DFT results

Compound & Symmetry & Case & Functional & Remark & Result \\
\hline
NbO4Ru & Cmmm, orthorhombic & -1.2% [010] uniaxial strain & MACE-MPA-0 (machine-learned potential) & - & strain energy Es 1.231 meV atom⁻¹; applied uniaxial stress (σ > 0 for tension) -2.820 GPa \\
GaAlO3 & Pmn21 & +1% biaxial strain in the (001) plane & GGA-PBE & doubtful & hole effective mass mh* harmonically averaged over directions 2.839 m_0 \\